Calculated properties

At the PBEsol level, Sn2ZrPb3O9 (Cm, #8) (remark: doubtful) shows an effective mass of electrons of 0.38 m_0. According to PBEsol+D3(BJ), Ga2BeTe4 (I-4, #82) (+1% biaxial strain parallel to (001)) has a directionally averaged hole effective mass (harmonic mean) of 0.235 m_0.